{"compound": "SrAuBi3", "space_group": "Pmn21", "system": "197Au Mössbauer spectrum", "method": "r2SCAN+rVV10", "Au quadrupole splitting [mm/s]": 0.75, "EFG Vzz (Au) [×10²¹ V/m²]": 6.23, "asymmetry parameter η of the Au EFG tensor": 0.92}
{"compound": "Y4AuCSb", "space_group": "Cmcm", "system": "197Au Mössbauer spectrum", "method": "DFT (r2SCAN)", "Au quadrupole splitting [mm/s]": 4.77, "EFG Vzz (Au) [×10²¹ V/m²]": 44.4, "asymmetry parameter η of the Au EFG tensor": 0.27}
{"compound": "La-Rh-Ir-In compound La2RhIrIn4", "space_group": "Amm2", "system": "193Ir Mössbauer spectrum", "method": "DFT (r2SCAN)", "Ir quadrupole splitting [mm/s]": 5.05, "EFG Vzz (Ir) [×10²¹ V/m²]": 32.1, "asymmetry parameter η of the Ir EFG tensor": 0.36}
{"compound": "cesium iridium zinc hydride CsIrZnH6", "space_group": "P312", "system": "193Ir Mössbauer spectrum", "method": "DFT (r2SCAN)", "Ir quadrupole splitting [mm/s]": 0.41, "EFG Vzz (Ir) [×10²¹ V/m²]": 2.67, "asymmetry parameter η of the Ir EFG tensor": 0.00}
{"compound": "Mg2Ir3Zn", "space_group": "P63/mmc", "system": "193Ir Mössbauer spectrum", "method": "DFT (r2SCAN)", "Ir quadrupole splitting [mm/s]": -4.36, "EFG Vzz (Ir) [×10²¹ V/m²]": -28.2, "asymmetry parameter η of the Ir EFG tensor": 0.15}
{"compound": "Pr-Ir-In compound PrIrIn5", "space_group": "P4/mmm", "system": "193Ir Mössbauer spectrum", "method": "DFT (r2SCAN)", "Ir quadrupole splitting [mm/s]": 0.38, "EFG Vzz (Ir) [×10²¹ V/m²]": 2.50, "asymmetry parameter η of the Ir EFG tensor": 0.00}
{"compound": "Rb3AuBrCl", "space_group": "P2_1/m", "system": "197Au Mössbauer spectrum", "method": "r2SCAN+rVV10", "Au quadrupole splitting [mm/s]": 0.29, "EFG Vzz (Au) [×10²¹ V/m²]": 2.69, "asymmetry parameter η of the Au EFG tensor": 0.34}
{"compound": "Ti-Ni-Ir compound Ti2Ni5Ir", "space_group": "Pbam", "system": "193Ir Mössbauer spectrum", "method": "DFT (r2SCAN)", "Ir quadrupole splitting [mm/s]": -2.45, "EFG Vzz (Ir) [×10²¹ V/m²]": -15.6, "asymmetry parameter η of the Ir EFG tensor": 0.31}
{"compound": "cesium rubidium gold antimonide CsRbAuSb", "space_group": "P2_1/m", "system": "197Au Mössbauer spectrum", "method": "r2SCAN+rVV10", "Au quadrupole splitting [mm/s]": -5.52, "EFG Vzz (Au) [×10²¹ V/m²]": -51.9, "asymmetry parameter η of the Au EFG tensor": 0.13}
{"compound": "copper gold bromide CuAuBr4", "space_group": "C2/c", "system": "197Au Mössbauer spectrum", "method": "r2SCAN+rVV10", "Au quadrupole splitting [mm/s]": -0.45, "EFG Vzz (Au) [×10²¹ V/m²]": -3.72, "asymmetry parameter η of the Au EFG tensor": 0.91}
{"compound": "copper gold antimonide CuAuSb", "space_group": "P4/nmm", "system": "197Au Mössbauer spectrum", "method": "DFT (r2SCAN)", "Au quadrupole splitting [mm/s]": -0.41, "EFG Vzz (Au) [×10²¹ V/m²]": -3.84, "asymmetry parameter η of the Au EFG tensor": 0.00}
{"compound": "CeSnOS2", "space_group": "P4/nmm", "system": "119Sn Mössbauer spectrum", "method": "DFT (r2SCAN)", "Sn quadrupole splitting [mm/s]": 0.54, "EFG Vzz (Sn) [×10²¹ V/m²]": -6.54, "asymmetry parameter η of the Sn EFG tensor": 0.00}
{"compound": "Mn-Pd-Au-Zn compound MnPdAuZn", "space_group": "I-4m2", "system": "197Au Mössbauer spectrum", "method": "DFT (r2SCAN)", "Au quadrupole splitting [mm/s]": 0.47, "EFG Vzz (Au) [×10²¹ V/m²]": 4.41, "asymmetry parameter η of the Au EFG tensor": 0.00}
{"compound": "Eu-Au compound Eu3Au", "space_group": "Pnma", "system": "197Au Mössbauer spectrum", "method": "DFT (r2SCAN)", "Au quadrupole splitting [mm/s]": 1.62, "EFG Vzz (Au) [×10²¹ V/m²]": 15.3, "asymmetry parameter η of the Au EFG tensor": 0.04}
{"compound": "Mg-Ir-In compound MgIrIn", "space_group": "Fddd", "system": "193Ir Mössbauer spectrum", "method": "DFT (r2SCAN)", "Ir quadrupole splitting [mm/s]": -5.17, "EFG Vzz (Ir) [×10²¹ V/m²]": -32.7, "asymmetry parameter η of the Ir EFG tensor": 0.39}
{"compound": "cobalt iridium niobium selenide Co2IrNb4Se12", "space_group": "C2/m", "system": "193Ir Mössbauer spectrum", "method": "r2SCAN+rVV10", "Ir quadrupole splitting [mm/s]": 4.94, "EFG Vzz (Ir) [×10²¹ V/m²]": 30.7, "asymmetry parameter η of the Ir EFG tensor": 0.53}
{"compound": "Fe-Rh-Ir-Pd compound FeRhIrPd", "space_group": "P4mm", "system": "193Ir Mössbauer spectrum", "method": "DFT (r2SCAN)", "Ir quadrupole splitting [mm/s]": 0.36, "EFG Vzz (Ir) [×10²¹ V/m²]": 2.30, "asymmetry parameter η of the Ir EFG tensor": 0.00}
{"compound": "gold bismuth telluride AuBi2Te", "space_group": "R-3m", "system": "197Au Mössbauer spectrum", "method": "r2SCAN+rVV10", "Au quadrupole splitting [mm/s]": 0.53, "EFG Vzz (Au) [×10²¹ V/m²]": 4.97, "asymmetry parameter η of the Au EFG tensor": 0.00}
{"compound": "gold hafnium bromide Au2HfBr6", "space_group": "C2/c", "system": "197Au Mössbauer spectrum", "method": "r2SCAN+rVV10", "Au quadrupole splitting [mm/s]": -3.26, "EFG Vzz (Au) [×10²¹ V/m²]": -30.4, "asymmetry parameter η of the Au EFG tensor": 0.26}
{"compound": "Rh-Ir-Zn-Ga compound RhIr2Zn3Ga3", "space_group": "P-62m", "system": "193Ir Mössbauer spectrum", "method": "DFT (r2SCAN)", "Ir quadrupole splitting [mm/s]": -1.31, "EFG Vzz (Ir) [×10²¹ V/m²]": -8.51, "asymmetry parameter η of the Ir EFG tensor": 0.00}
{"compound": "YScAu2Ga2", "space_group": "P-3m1", "system": "197Au Mössbauer spectrum", "method": "DFT (r2SCAN)", "Au quadrupole splitting [mm/s]": 2.68, "EFG Vzz (Au) [×10²¹ V/m²]": 25.2, "asymmetry parameter η of the Au EFG tensor": 0.00}
{"compound": "Cu-Ir-In compound Cu2IrIn", "space_group": "P4/mmm", "system": "193Ir Mössbauer spectrum", "method": "DFT (r2SCAN)", "Ir quadrupole splitting [mm/s]": -1.84, "EFG Vzz (Ir) [×10²¹ V/m²]": -11.9, "asymmetry parameter η of the Ir EFG tensor": 0.00}
{"compound": "strontium tin iridium oxide Sr2SnIrO6", "space_group": "P2_1/c", "system": "193Ir Mössbauer spectrum", "method": "DFT (r2SCAN)", "Ir quadrupole splitting [mm/s]": -4.45, "EFG Vzz (Ir) [×10²¹ V/m²]": -28.3, "asymmetry parameter η of the Ir EFG tensor": 0.33}
{"compound": "Ta2AuAl", "space_group": "Pmmm", "system": "197Au Mössbauer spectrum", "method": "DFT (r2SCAN)", "Au quadrupole splitting [mm/s]": -2.25, "EFG Vzz (Au) [×10²¹ V/m²]": -20.0, "asymmetry parameter η of the Au EFG tensor": 0.61}
{"compound": "Ir-Zn-Ga compound IrZn4Ga", "space_group": "C2/c", "system": "193Ir Mössbauer spectrum", "method": "DFT (r2SCAN)", "Ir quadrupole splitting [mm/s]": 1.24, "EFG Vzz (Ir) [×10²¹ V/m²]": 7.99, "asymmetry parameter η of the Ir EFG tensor": 0.19}
{"compound": "IrTe2S6", "space_group": "C2/m", "system": "193Ir Mössbauer spectrum", "method": "r2SCAN+rVV10", "Ir quadrupole splitting [mm/s]": 0.95, "EFG Vzz (Ir) [×10²¹ V/m²]": 5.46, "asymmetry parameter η of the Ir EFG tensor": 0.91}
{"compound": "strontium palladium gold antimonide Sr2Pd3AuSb4", "space_group": "P-4m2", "system": "197Au Mössbauer spectrum", "method": "DFT (r2SCAN)", "Au quadrupole splitting [mm/s]": -0.37, "EFG Vzz (Au) [×10²¹ V/m²]": -3.45, "asymmetry parameter η of the Au EFG tensor": 0.00}
{"compound": "Y-Au-Ga compound YAuGa", "space_group": "P-6m2", "system": "197Au Mössbauer spectrum", "method": "DFT (r2SCAN)", "Au quadrupole splitting [mm/s]": 4.42, "EFG Vzz (Au) [×10²¹ V/m²]": 41.7, "asymmetry parameter η of the Au EFG tensor": 0.00}
{"compound": "Ni3IrZn", "space_group": "P21/c", "system": "193Ir Mössbauer spectrum", "method": "DFT (r2SCAN)", "Ir quadrupole splitting [mm/s]": 0.50, "EFG Vzz (Ir) [×10²¹ V/m²]": 2.97, "asymmetry parameter η of the Ir EFG tensor": 0.77}
{"compound": "rubidium gold plutonium sulfide RbAuPuS3", "space_group": "Cmcm", "system": "197Au Mössbauer spectrum", "method": "r2SCAN+rVV10", "Au quadrupole splitting [mm/s]": -2.39, "EFG Vzz (Au) [×10²¹ V/m²]": -22.3, "asymmetry parameter η of the Au EFG tensor": 0.27}
{"compound": "Pt-Au-Zn compound PtAuZn4", "space_group": "C2/m", "system": "197Au Mössbauer spectrum", "method": "DFT (r2SCAN)", "Au quadrupole splitting [mm/s]": 1.60, "EFG Vzz (Au) [×10²¹ V/m²]": 15.1, "asymmetry parameter η of the Au EFG tensor": 0.10}
{"compound": "Hf-Ru-Ir compound Hf2RuIr", "space_group": "P4/mmm", "system": "193Ir Mössbauer spectrum", "method": "DFT (r2SCAN)", "Ir quadrupole splitting [mm/s]": -1.17, "EFG Vzz (Ir) [×10²¹ V/m²]": -7.56, "asymmetry parameter η of the Ir EFG tensor": 0.00}